Simulation summary

HISS predicts that a (110)-oriented ordered CoGa0.75Al0.25 surface (P4/mmm, tetragonal) (10.0 Å thick) has a work function of 4.74 eV.

rev-vdW-DF2 gives a substitutional Si impurity at the P site (SiP) in SrGe2P2 (R-3m, rhombohedral) (site fraction 1/14) a density of states within about 0.4 eV of the Fermi level of 0.113 states/eV per atom.